formula & space group & method & remark & result \\
\hline
Hf3Bi2S3 & P-62m & MS2 & - & average DOS within approximately ±0.2 eV of the Fermi level 0.226 states/eV per atom \\
In$_2$BAl$_2$As$_5$ & R3m, rhombohedral & PET-MAD-S 1.6 (machine-learned potential) & without LO-TO splitting & highest Γ-point phonon frequency 625 1/cm \\
Mg3Cd2Zn3Se8 & Cmm2 & PET-OMat-S (machine-learned potential) & without LO-TO splitting & highest Γ-point phonon frequency 309 1/cm \\
AlZrTaC$_3$ & C2, monoclinic & LDA & - & average DOS within approximately ±0.4 eV of the Fermi level 0.190 states/eV per atom \\